When the band of the Sn-O stretch of OH bonded to Hf and Sn (one mode per cell) at the reacting site after the step Sn-O-H* + HfCl4 → Sn-O-HfCl3* + HCl (earlier: SnCl4 binds at O-H and loses Cl as HCl, then H2O replaces the grafted group's Cl with OH, releasing HCl (three times)) on α-cristobalite SiO2(101) with 4.9 single silanols per nm² (1.6 nm² cell) is calculated with rev-vdW-DF2 (remark: such values missed their lab check in r2SCAN+rVV10; the product may have lower forms; less sure, as it couples to atoms that were held), the harmonic wavenumber is 487 cm⁻¹.